Simulation summary

r2SCAN predicts that the (0001) surface of Hf3Tl2C2 [R-3m] has a surface energy σ of 0.50 J m-2. r2SCAN predicts that the (210) surface of PbSn2O6 [P42/mnm] has a surface energy σ of 1.36 J m-2. r2SCAN+rVV10 predicts that the (2 1 1) face of In2 Sn1 Te1 [#122] has a surface energy σ of 0.51 J m-2. r2SCAN+U gives the (1 1 0) face of Ba2 Fe4 Nd2 O11 [#65] a surface energy σ of 1.11 J m-2. r2SCAN predicts that the (1 0 1) face of Al2 Ca1 Na1 Pd8 [#129] has a surface energy σ of 1.28 J m-2. r2SCAN+U+rVV10 gives the (1 1 0) face of B1 F1 H1 O4 V1 [#2] (remark: perhaps lowered by a distortion) a surface energy σ of 0.29 J m-2. r2SCAN predicts that the (3 0 1) face of Cs3 Hg1 In1 S3 Te1 [#14] has a surface energy σ of 0.18 J m-2. r2SCAN+rVV10 gives the (2 0 $\bar{1}$) face of Al1 Ga2 Te3 [#12] a surface energy σ of 0.12 J m-2. r2SCAN gives the (0001) surface of BeSi2C2 [P3m1] a surface energy σ of 2.42 J m-2. r2SCAN+rVV10 gives the (0 0 1) face of Hg1 I2 Si1 [#51] a surface energy σ of 0.11 J m-2. r2SCAN predicts that the (10$\bar{1}$1) face of In7 Lu27 N35 Zr1 [#143] has a surface energy σ of 1.76 J m-2. r2SCAN predicts that the (0 0 1) face of Hf3 Os2 Pd2 [#139] has a surface energy σ of 1.86 J m-2.